Calculated properties

reaction CHCHCHCCH* + O* → CHCCHCHC* + OH* on the Ru(101̄1) surface | harmonic transition-state theory on rev-vdW-DF2 (remark: this method missed its lab check on barriers) | log10 of the forward rate constant in s⁻¹ at 200 °C, per site at unit coverages 1.6 | log10 of the forward rate constant in s⁻¹ at 300 °C, per site at unit coverages 3.6 | log10 of the forward rate constant in s⁻¹ at 400 °C, per site at unit coverages 5.0 | log₁₀(k_−1/s⁻¹), reverse step, per site with θ = 1 for each reacting adsorbate, T = 300 °C 5.1
reaction MoCp2Cl2* + Si* → MoCp2Cl* + SiCl* on Mo(110) | harmonic transition-state theory on rev-vdW-DF2 (remark: this method missed its lab check on barriers; the barrier may be too low, as DFT didn't follow the whole path; the barrier may be far too high, as the path may not begin at the reactant's lowest pose) | log10 of the forward rate constant in s⁻¹ at 200 °C, per site at unit coverages -1.6 | log10 of the forward rate constant in s⁻¹ at 300 °C, per site at unit coverages 1.0 | log10 of the forward rate constant in s⁻¹ at 400 °C, per site at unit coverages 2.8 | log₁₀(k_−1/s⁻¹), reverse step, per site with θ = 1 for each reacting adsorbate, T = 300 °C -20.5
reaction Ir(cyclo[CCH2CH2CHCHCH2CH2CH])* → Ir* + cyclo[CCH2CH2CHCHCH2CH2CH]* on Ir(111) precovered with 3.9 O per nm², 1.03 nm² cell | harmonic transition-state theory on optB88-vdW//rev-vdW-DF2 (remark: the same calculation in rev-vdW-DF2 missed its lab check on clean surfaces' barriers; the saddle has no imaginary mode on a rigid slab; the layer rearranges into a higher form than its reference, and a lower one may exist; the barrier may be too low, as DFT didn't follow the whole path; DFT didn't follow the whole path) | log₁₀ of the forward rate constant kf (s⁻¹) at 200 °C -6.9 | log₁₀ of the forward rate constant kf (s⁻¹) at 300 °C -3.4 | log₁₀ of the forward rate constant kf (s⁻¹) at 400 °C -0.9 | log₁₀(k_−1/s⁻¹), reverse step, per site with θ = 1 for each reacting adsorbate, T = 300 °C 2.5
*CHCHC(O)CHCC → *CCHC(O)CHCC + *H over Rh(211) | harmonic transition-state theory on RPBE//rev-vdW-DF2 | log₁₀ of the forward rate constant kf (s⁻¹) at 200 °C 6.5 | log₁₀ of the forward rate constant kf (s⁻¹) at 300 °C 7.6 | log₁₀ of the forward rate constant kf (s⁻¹) at 400 °C 8.4 | log₁₀(k_−1/s⁻¹), reverse step, per site with θ = 1 for each reacting adsorbate, T = 300 °C 2.9